First-principles data

AgBGeSe4 [I-4] was studied in SCAN, where its theoretical bandgap energy equals 1.6 eV.

Within rSCAN, MgBe3Se4 [#215] (+3% biaxial strain in the (001) plane) is found to have a theoretical bandgap energy of 2.9 eV.

Within r2SCAN, Pb5SSe2Te2 [R3m] is found to have a theoretical bandgap energy of 0.8 eV.

ZrSe2O6 [P-3m1] (+3% biaxial strain in the (0001) plane, other dimensions held) was studied in HSE06+D3 (remark: doubtful: it relaxed to a cell whose proportions differ from the given one's by over 8%), where its theoretical bandgap energy equals 5.4 eV.

Within PBEsol+SOC, NaTi2Cl6 [#162] is found to have a theoretical bandgap energy of 0.0 eV.

K2CuAuCl6 [#139] was studied in rSCAN, where its theoretical bandgap energy equals 0.2 eV.

A 2D form of Nb2S3Te (+1.6% uniaxial strain along a shortest lattice vector) was studied in HSE06, where its theoretical bandgap energy equals 0.0 eV.

Within DSH, InSbF6 [#148] (on the lattice of InAsF6) is found to have a theoretical bandgap energy of 6.0 eV.

Within HSE06, orthorhombic MnAl6 (-2.4% uniaxial strain along [010]) is found to have a theoretical bandgap energy of 0.0 eV. In experiments on unstrained MnAl6 (Cmcm), the band gap is 0 eV (metallic, no gap).

Ni2AuSn4 [#166] (at 2.5 GPa) was studied in r2SCAN, where its theoretical bandgap energy equals 0.0 eV.

HfZrNbSb [#139] was studied in PBEsol+DMFT, where its theoretical bandgap energy equals 0.0 eV.

Within WC, calcium oxide [#221] is found to have a theoretical bandgap energy of 2.7 eV. In the lab, CaO (Fm-3m) shows a band gap of 7.0 eV.

Ba3Sr2CaPd3Ag3 [#5] (+1% biaxial strain in the (100) plane) was studied in r2SCAN, where its theoretical bandgap energy equals 0.0 eV.

Ba2LaTaO6 [R-3] (-0.75% uniaxial strain along [1-100]) was studied in HSE06 (remark: doubtful: the cells may differ in a second way, such as a distortion that only some of them made, so their differences needn't come from the stated change), where its theoretical bandgap energy equals 5.1 eV.

Within PBEsol, Ti2NbMoS8 [#25] (+2% uniaxial strain along [100]) is found to have a theoretical bandgap energy of 0.0 eV.

Ta2TiNb12 [#87] (-2.25% uniaxial strain along [001]) was studied in HSEsol, where its theoretical bandgap energy equals 0.0 eV.

C26H18N4Ni [Cmc21] (at 2 GPa) was studied in HSE06, where its theoretical bandgap energy equals 2.1 eV.

Within HSE06+D3, CTe2 [Pbcn] is found to have a theoretical bandgap energy of 1.6 eV.

Within HSE06, BeHg2Zn2S5 [#20] is found to have a theoretical bandgap energy of 1.8 eV.

Within vdW-DF-cx, TaCo2Al [Fm-3m] (-1% biaxial strain in the (110) plane) is found to have a theoretical bandgap energy of 0.0 eV.

Within HSE06, Na3Ba3Sb2Bi [#189] (at 3 GPa) is found to have a theoretical bandgap energy of 1.2 eV.

ScTeCl [Pmmn] was studied in HSE06+D3, where its theoretical bandgap energy equals 1.2 eV.

Cu3NiSe2S2 [#35] was studied in BEEF-vdW, where its theoretical bandgap energy equals 0.0 eV.

Ti2MnPt2CuSn2 [P-4m2] was studied in PBEsol, where its theoretical bandgap energy equals 0.0 eV.

Pt4Cu3 [#146] was studied in HSE06, where its theoretical bandgap energy equals 0.0 eV.

Cs2H4AsPO8 [C2] was studied in mBJ, where its theoretical bandgap energy equals 7.1 eV.

Mg4GaSn5 [#123] was studied in LDA (VWN), where its theoretical bandgap energy equals 0.0 eV.

Within PBEsol, Sn6Ge5Si [#156] (-2.4% biaxial strain in the (0001) plane, other dimensions held) is found to have a theoretical bandgap energy of 0.0 eV.

kyanite (Al2SiO5) (+1% biaxial strain in the (001) plane) was studied in HSE06 (remark: doubtful: a label or description may not fit the structure that was computed), where its theoretical bandgap energy equals 7.6 eV. In the lab, unstrained Al2SiO5 (kyanite, P-1) shows a band gap of 9.4 eV (300 K, normal-incidence specular reflectance).

Within AM05, Hg4Se3Te [R3m] (-1% biaxial strain in the (0001) plane) is found to have a theoretical bandgap energy of 0.0 eV.

In5GaAs2Sb4 [Pm] was studied in r2SCAN, where its theoretical bandgap energy equals 0.0 eV.

Within HSE06, Mg4ZnS5 [#160] (+1.5% uniaxial strain along [11-20]) is found to have a theoretical bandgap energy of 3.8 eV.